First-principles data

At the rev-vdW-DF2 level, a pseudomorphic Pt film on Zr(0001) (remark: the same calculation in r2SCAN+rVV10 missed its lab check on wetting) shows an energy per atom to add monolayer 1 from the unstrained bulk metal (negative if it wets) of -1.14 eV, an energy per atom to add monolayer 2 from the unstrained bulk metal of 0.96 eV, an energy per atom to add monolayer 3 from the unstrained bulk metal of 0.43 eV, a change in surface energy from the first monolayer, against the bulk metal of -2.05 J/m² and an energy per atom to bury the first monolayer under the substrate's top layer of 0.03 eV.
According to HSE06 ΔSCF on r²SCAN+rVV10 geometries, a B atom (bonded to 3 F, and to O of the surface) of intact adsorbed BF3 on α-quartz SiO2(0001) with a geminal silanol surface concentration of 9.7 × 10¹⁴ cm⁻² (at a coverage of 0.70/nm²) (remark: its lab check passed, but had no case like this) has a core-level B 1s binding energy (from the vacuum level of the adsorbate-free surface, calibrated to one measured line) of 200.21 eV.